{"formula": "tetragonal PdAuAl4", "sg": "I4_1/amd, No. 141", "xc": "r2SCAN", "net magnetic moment μ [Bohr magnetons per atom]": 0.00}